r2SCAN meta-GGA run on RuRh3In4 (P4/mmm), spin-orbit: if heavy finished: phonon-limited resistivity at 300 K along the best direction in r2SCAN, with any correction for spin-orbit coupling = 3.85 μΩ cm, ratio of the highest to the lowest resistivity by direction in r2SCAN, with any correction for spin-orbit coupling = 1.04, phonon-limited resistivity at 77 K by Ziman's formula in r2SCAN, with any correction for spin-orbit coupling = 0.65 μΩ cm, rise of the phonon-limited resistivity with temperature at 300 K in r2SCAN, with any correction for spin-orbit coupling = 0.357 % per K, Drude lifetime of the electrons at 300 K = 64.2 fs, plasma energy in r2SCAN = 4.40 eV
r2SCAN meta-GGA run on ZrBeSi (No. 194), spin-orbit: if heavy finished: phonon-limited resistivity at 300 K along the best direction in r2SCAN, with any correction for spin-orbit coupling = 14.10 μΩ cm, ratio of the highest to the lowest resistivity by direction in r2SCAN, with any correction for spin-orbit coupling = 1.06, phonon-limited resistivity at 77 K by Ziman's formula in r2SCAN, with any correction for spin-orbit coupling = 1.23 μΩ cm, rise of the phonon-limited resistivity with temperature at 300 K in r2SCAN, with any correction for spin-orbit coupling = 0.437 % per K, Drude lifetime of the electrons at 300 K in r2SCAN, with any correction for spin-orbit coupling = 48.9 fs, plasma energy in r2SCAN, with any correction for spin-orbit coupling = 2.61 eV